CuHg₂AlTe₄ (Pmn2₁) by the study of doping limits (r2SCAN, against HSE06's band edges) => n-type doping limit below the conduction band minimum 0.26 eV, p-type Fermi level limit above Ev 0.08 eV, lower of the n-type and p-type doping limits 0.08 eV
Y₃BiO₆ (R3̄) by the study of doping limits (r2SCAN, against HSE06's band edges) => n-type doping limit below the conduction band minimum 2.20 eV, p-type Fermi level limit above Ev 0.54 eV
stannite Cu₂CdSiTe₄ (I4̄2m) by the study of doping limits (r2SCAN+rVV10, against HSE06's band edges) => n-type doping limit below the conduction band minimum 0.77 eV, p-type Fermi level limit above Ev -0.08 eV
Sc₄C₃ (I4̄3d) by the study of doping limits (r2SCAN, against HSE06's band edges) => n-type doping limit below the conduction band minimum -0.256 eV, p-type Fermi level limit above Ev -0.43 eV
chalcopyrite BeSnAs₂ by the study of doping limits (r2SCAN, against HSE06's band edges) => n-type doping limit below the conduction band minimum 0.09 eV, p-type Fermi level limit above Ev -0.37 eV
rutile SnO2 (P42/mnm) by the study of doping limits (r2SCAN, against HSE06's band edges) => n-type doping limit below the conduction band minimum -2.52 eV, p-type Fermi level limit above Ev 0.58 eV
FeSi-type osmium monosilicide by the study of doping limits (r2SCAN, against HSE06's band edges) => n-type doping limit below the conduction band minimum 0.36 eV, p-type Fermi level limit above Ev -0.86 eV, lower of the n-type and p-type doping limits -0.86 eV
Ba₂ZnO₃ (C2/c) by the study of doping limits (r2SCAN, against HSE06's band edges) => n-type doping limit below the conduction band minimum 0.92 eV, p-type Fermi level limit above Ev 0.47 eV
Ca₄As₂S (I4̄2d) by the study of doping limits (r2SCAN, against HSE06's band edges) => n-type doping limit below the conduction band minimum 1.419 eV, p-type Fermi level limit above Ev 0.15 eV
Na₂TiOS₂ (P2₁/c) by the study of doping limits (r2SCAN, against HSE06's band edges) => n-type doping limit below the conduction band minimum 0.08 eV, p-type Fermi level limit above Ev 0.80 eV, lower of the n-type and p-type doping limits 0.08 eV
calcium nitride fluoride (R3̄m) by the study of doping limits (r2SCAN, against HSE06's band edges) => n-type doping limit below the conduction band minimum 0.55 eV, p-type Fermi level limit above Ev 0.84 eV
CdGa₄Sb₄S (R3m) by the study of doping limits (r2SCAN, against HSE06's band edges) => n-type doping limit below the conduction band minimum -0.115 eV, p-type Fermi level limit above Ev -0.62 eV
Na2BeSiO4 (P21/c) by the study of doping limits (r2SCAN, against HSE06's band edges) => n-type doping limit below the conduction band minimum 0.67 eV, p-type Fermi level limit above Ev 0.73 eV
MgHg3S4 (P-43m) by the study of doping limits (r2SCAN+rVV10, against HSE06's band edges) => n-type doping limit below the conduction band minimum -0.42 eV, p-type Fermi level limit above Ev 0.37 eV
Li₂SrI₄ (C2/m) by the study of doping limits (r2SCAN+rVV10, against HSE06's band edges) => n-type doping limit below the conduction band minimum 0.62 eV, p-type Fermi level limit above Ev 0.56 eV
corundum-type gallium sesquioxide by the study of doping limits (r2SCAN, against HSE06's band edges) => n-type doping limit below the conduction band minimum -0.33 eV, p-type Fermi level limit above Ev 1.11 eV